Calculated properties

RPBE//r2SCAN+rVV10 gives the reaction O-H* + O-Pd(hfac)* → (O)2Pd* + Hhfac (later ligand exchange; following O-H* + Pd(hfac)2 → O-Pd(hfac)* + Hhfac; the grafted Pd is bonded to one O and one OH of the surface) on OH-covered a-SiO2 with 4.1 OH sites per nm² (1.45 nm² surface cell) (remark: r2SCAN+rVV10 missed its lab check on barriers; may be largely strain; one patch of a glass that a learned potential made) an activation barrier (largest rise from a minimum to a saddle) of 1.70 eV and a reverse barrier (from the adsorbed products) of 0.12 eV.